Computed values

PBEsol gives CaScGa [P4/nmm] (remark: doubtful) a room-temperature resistivity of 74.1 μΩ cm.
PET-OMat-S+D3(BJ) (machine-learned potential) gives SnZr3O8 [#8] a mean atomic volume of 14.8 Å³ per atom.